Simulation summary

formula, space group, case, method, remark, result
nickel disilicide (NiSi2), Fm-3m, "randomly located silicon vacancy defects (V_Si), concentration 18% on the silicon sublattice, 12.1 per 100 sites overall", PBEsol, not fully relaxed, d_min(Ni–Ni) 2.49 Å; shortest Ni–Si distance 2.20 Å; d_min(Si–Si) 2.42 Å
Al3Ni, Pnma, "randomly located nickel vacancy defects (V_Ni), concentration 25% on the nickel sublattice, 6.2 per 100 sites overall", PBEsol, -, d_min(Ni–Ni) 3.58 Å; shortest Ni–Al distance 2.35 Å; d_min(Al–Al) 2.61 Å
nickel monosilicide (NiSi), Pnma, "randomly distributed Si_Ni substitutional defects, concentration 6% on the nickel sublattice, 3.1 per 100 sites overall", PBEsol, "a cell changed shape, which a film might not allow", d_min(Ni–Ni) 2.45 Å; shortest Ni–Si distance 2.20 Å; d_min(Si–Si) 2.32 Å